Simulation summary

compound & space group & case & functional & result \\
\hline
SnHfO$_4$(010) & No. 65 & 6.9 Å thin film & GGA-PBE & average nearest-neighbor distance ⟨d$_{NN}$⟩ 2.009 Å; slab thickness between the outermost nuclei 6.477 Å; minimum atomic pair distance r$_{min}$ 1.943 Å \\
CdTeMoO6 & P-421m & sheet, 1 layer & rev-vdW-DF2 & average nearest-neighbor distance ⟨d$_{NN}$⟩ 1.878 Å; thickness excluding van der Waals radii 7.874 Å; a-axis lattice constant 5.288 Å \\
corundum-type Ti$_2$O$_3$(0001) & - & 9.3 Å thin film & GGA-PBE & average nearest-neighbor distance ⟨d$_{NN}$⟩ 1.945 Å; slab thickness between the outermost nuclei 7.993 Å; minimum atomic pair distance r$_{min}$ 1.832 Å \\
Al$_2$GaScN$_4$(110) & No. 99 & 4.3 Å thin film & GGA-PBE & average nearest-neighbor distance ⟨d$_{NN}$⟩ 2.024 Å; slab thickness between the outermost nuclei 2.270 Å; minimum atomic pair distance r$_{min}$ 1.956 Å \\
InBP$_2$ & - & (11$\bar{2}$0) thin film, film thickness ~7 Å, plane indexed on the ordered lattice, Sb replacing the outermost P atoms & GGA-PBEsol & average nearest-neighbor distance ⟨d$_{NN}$⟩ 2.128 Å; thickness excluding van der Waals radii 7.360 Å; separation between a replacement atom and the closest atom in the rest of the thin film 2.255 Å \\
rhombohedral NbNaO$_3$(11$\bar{2}$0) & No. 161 & 8.1 Å thin film & LDA & average nearest-neighbor distance ⟨d$_{NN}$⟩ 1.928 Å; slab thickness between the outermost nuclei 8.816 Å; minimum atomic pair distance r$_{min}$ 1.724 Å \\
ZnSe & - & (110) thin film, around 10 angstroms thick, outermost selenium swapped out for oxygen & GGA-PBEsol & average nearest-neighbor distance ⟨d$_{NN}$⟩ 2.173 Å; thickness excluding van der Waals radii 6.707 Å; separation between a replacement atom and the closest atom in the rest of the thin film 1.930 Å \\
NiAs-type VP(10$\bar{1}$0) & - & 13.4 Å thin film & GGA-PBEsol & average nearest-neighbor distance ⟨d$_{NN}$⟩ 2.337 Å; slab thickness between the outermost nuclei 12.48 Å; minimum atomic pair distance r$_{min}$ 2.282 Å \\